Calculated properties

| Crystal | Space group | Case | Method | Remark | Formation energy [eV] |
|---|---|---|---|---|---|
| Sr2AuBi | P4/mmm | neutral Au interstitial, 32-atom cell, from the pure elements | r2SCAN+SOC | doubtful: it includes the strain energy of another functional's geometry | -0.44 |
| GaAlS3 | P1 | neutral Al interstitial, 30-atom cell, from the pure elements | PET-OMat-S (machine-learned potential) | - | 0.72 |
| Cd3ZnS2Se2 | Cmm2, #35 | neutral Cd antisite on the Zn site, 32-atom cell, from the pure elements | PET-MAD-S 1.6 (machine-learned potential) | - | 0.28 |
| Pt2Au13 | P-1, #2 | neutral O interstitial, 30-atom cell, Pt-rich | MACE-MPA-0 (machine-learned potential) | - | 0.69 |
| Ta2WMo | Fm-3m, #225 | neutral vacancy on the W sublattice, 32-atom cell, from the pure elements | PBEsol | - | 3.40 |
| FePdNi | I4mm, #107 | neutral vacancy on the Fe sublattice, 27-atom cell, from the pure elements | PET-OMat-S (machine-learned potential) | - | 1.63 |
| In4Al4P3As5 | Cm, #8 | neutral As antisite on the P site (next to 3 Al and 1 In), 32-atom cell, from the pure elements | PBEsol+D3(BJ) | doubtful: it includes the strain energy of another functional's geometry | 0.09 |
| In3Ga4AlAs8 | Amm2, #38 | neutral vacancy on the Ga sublattice, 32-atom cell, from the pure elements | PBEsol | - | 3.04 |
| K3Cu3As2 | R-3m | neutral K vacancy (14-fold site), 32-atom cell, from the pure elements | PBEsol | - | 1.68 |
| Ca3Pt7Cu2 | C2/m, #12 | neutral Cu antisite on the Ca site (16-fold site), 36-atom cell, from the pure elements | r2SCAN | - | 3.13 |
| LaPdZnGe2 | I-4m2, #119 | neutral La antisite on the Pd site, 25-atom cell, from the pure elements | rev-vdW-DF2 | doubtful: it includes the strain energy of another functional's geometry | 3.14 |
| ScTeS | Cmcm, #63 | neutral Te antisite on the Sc site, 36-atom cell, from the pure elements | MACE-MPA-0 (machine-learned potential) | - | 4.73 |
| H2ZnSO5 | C2/c | neutral H vacancy, 36-atom cell, from the pure elements | r2SCAN | - | 3.20 |
| Ir4Ni5 | I4/mmm, #139 | neutral vacancy on the Ni sublattice (next to 8 Ir and 4 Ni), 27-atom cell, Ni-rich | PET-OMat-S (machine-learned potential) | - | 1.32 |
| Ca2RhAu3Ga4 | P-4m2, #115 | neutral Rh antisite on the Au site (4-fold site), 30-atom cell, from the pure elements | r2SCAN | - | -0.76 |
| Sc2In3GaN6 | C2/m, #12 | neutral Ga antisite on the In site (site 1 of 2), 36-atom cell, from the pure elements | PBEsol | - | -0.55 |